First-principles data

* titanium gallium oxide TiGaO3 (R3c): MACE-MPA-0 (machine-learned potential) energy of mixing from Ga2O3 and Ti2O3 in the R-3c structure 84.50 meV/atom